| formula | symmetry | case | functional | result |
|---|---|---|---|---|
| Mn4ZrHf | F-43m | -1% axial strain in the [110] direction | DFT-HSE06 | electronic density of states near the Fermi level (within about 0.2 eV) 0.647 states/eV per atom; spin polarization around the Fermi energy -40.80 %; maximum local spin moment 3.801 μB |
| GaSc2Mg | Fm-3m | - | DFT-PBEsol | electronic density of states near the Fermi level (within about 0.2 eV) 0.704 states/eV per atom; avg. Fermi velocity v_F 2.694 10⁵ m/s; unscreened plasma energy averaged over polarisation directions 2.853 eV; direction-averaged ρλ 18.79 10⁻¹⁶ Ω m² |